Calculations on Sb_6/SiO2(101) (α-cristobalite, 2.4 OSiMe3 nm⁻², 2.4 OH nm⁻²) (lowest-energy isomer identified, without surface reaction) with DFT (PBEsol) (remark: the same calculation in r2SCAN+rVV10 missed its lab check; an atom lies within the surface; may include a change of the surface itself; includes the cost of raising sunken adatoms to the surface) yield a binding energy per atom against isolated adatoms (positive if bound) of 2.58 eV and an energy to detach one atom as an isolated adatom of 3.15 eV. With HSE06+D3(BJ)//r2SCAN+rVV10, we obtain for Ni_4 on Si(111) terminated with 1 ML CH3, counted as one CH3 per top Si atom (lowest-energy isomer identified, without surface reaction) (remark: the same calculation in r2SCAN+rVV10 missed its lab check; an atom lies within the surface; the lowest form lies wholly beneath the top layer; the flat form isn't level) a binding energy per atom against isolated adatoms (positive if bound) of 0.26 eV, a binding energy per atom against free atoms (positive if bound) of 3.46 eV and an energy to split into adsorbed clusters of 2 and 2 atoms of 0.88 eV. With r2SCAN+rVV10, we obtain for a 3-atom Zn cluster on bare RuAl(110) (lowest form found, unreacted with the surface) (remark: this method missed its lab check; the program warned about an electronic state; the slab's magnetism may be an artefact) a binding energy per atom against isolated adatoms (positive if bound) of 0.20 eV, an energy to detach one atom as an isolated adatom of 0.32 eV, an energy per atom relative to the bulk metal of -0.50 eV and a binding energy per atom against free atoms (positive if bound) of 2.19 eV. With RPBE, we obtain for Zn2/Mo(110) (lowest-energy isomer identified, without surface reaction) (remark: the same calculation in r2SCAN+rVV10 missed its lab check) a binding energy per atom against isolated adatoms (positive if bound) of 0.04 eV, an energy to detach one atom as an isolated adatom of 0.09 eV, an energy per atom relative to the bulk metal of -0.44 eV and a binding energy per atom against free atoms (positive if bound) of 1.18 eV. Calculations on Co_2/H:Ge(100)-(2×1), each dimer atom singly H-capped (putative global minimum, including any reaction with the surface) with HSE06+D3(BJ)//r2SCAN+rVV10 (remark: the same calculation in r2SCAN+rVV10 missed its lab check; an atom lies within the surface; includes the cost of raising sunken adatoms to the surface; it reacts with the surface, and a lower structure may well be missing) yield a binding energy per atom against isolated adatoms (positive if bound) of 0.55 eV. With RPBE, we obtain for a 4-atom In cluster on bare TaC(100) (lowest form found, unreacted with the surface) (remark: the same calculation in r2SCAN+rVV10 missed its lab check; a cluster changed between flat and heaped in this method) a binding energy per atom against isolated adatoms (positive if bound) of 0.34 eV, an energy to detach one atom as an isolated adatom of 0.54 eV, a binding energy per atom against free atoms (positive if bound) of 2.03 eV and an energy to split into adsorbed clusters of 2 and 2 atoms of 0.38 eV. Calculations on Pd_2 cluster on the bare TiSi2(001) surface of the C54 phase (putative global minimum, including any reaction with the surface) with RPBE (remark: the same calculation in r2SCAN+rVV10 missed its lab check; may include a change of the surface itself; it reacts with the surface, and a lower structure may well be missing; the thin slab distorts; the surface is metastable, as it has a lower form) yield a binding energy per atom against isolated adatoms (positive if bound) of -0.21 eV and a binding energy per atom against free atoms (positive if bound) of 3.91 eV. Calculations on a cluster of 6 nickel atoms on an octahedrally coordinated (1T) PtSe2 monolayer (lowest-energy isomer identified, without surface reaction) with rev-vdW-DF2 (remark: the same calculation in r2SCAN+rVV10 missed its lab check; a larger cell may hold a lower, longer shape; rests on an intact structure that is metastable against reacting with the surface) yield a binding energy per atom against isolated adatoms (positive if bound) of 0.41 eV, an energy to detach one atom as an isolated adatom of 0.81 eV, an energy per atom relative to the bulk metal of 1.52 eV, an energy to split into adsorbed clusters of 4 and 2 atoms of 1.38 eV and an energy to split into adsorbed clusters of 3 and 3 atoms of 1.16 eV.